DFT results

Within DFT (r2SCAN), tetragonal intermetallic Zr₂NbCu (P4/mmm) is found to have a partial DOS of Zr 4d states at EF per eV and Zr atom of 1.09, a partial DOS of Nb 4d states at EF per eV and Nb atom of 1.15 and a partial DOS of Cu 3d states at EF per eV and Cu atom of 0.17.

Within DFT (r2SCAN), orthorhombic intermetallic V₂Co₃Rh₃ (Pmmm) is found to have a partial DOS of V 3d states at EF per eV and V atom of 0.48, a partial DOS of Co 3d states at EF per eV and Co atom of 0.87 and a partial DOS of Rh 4d states at EF per eV and Rh atom of 0.37.

orthorhombic intermetallic MgCuAl (Cmcm) was studied in DFT (r2SCAN), where its partial DOS of Cu 3d states at EF per eV and Cu atom equals 0.062 and its partial DOS of Al 3p states at EF per eV and Al atom equals 0.32.

Within DFT (r2SCAN), orthorhombic intermetallic NbNiRuPt (Pmmm) is found to have a partial DOS of Nb 4d states at EF per eV and Nb atom of 0.18, a partial DOS of Ni 3d states at EF per eV and Ni atom of 0.48, a partial DOS of Ru 4d states at EF per eV and Ru atom of 0.49 and a partial DOS of Pt 5d states at EF per eV and Pt atom of 0.23.